Computed values

Task: estimate the GLLB-SC result for tetragonal Sr2SeTe (No. 123).
Answer: theoretical minimum direct band gap 3.835 eV

Q: What does optB88-vdW give for tetragonal Ca2YGa3 (No. 123)?
A: The formation energy is -0.56 eV per atom.

Task: estimate the HSE06 result for tetragonal TaAsO5 (No. 129) (-1.2% uniaxial strain along [110]).
Answer: theoretical E_gap 5.63 eV

Q: What does r2SCAN give for tetragonal Li5InF8 (No. 119)?
A: The electron band mass is 0.79 m₀.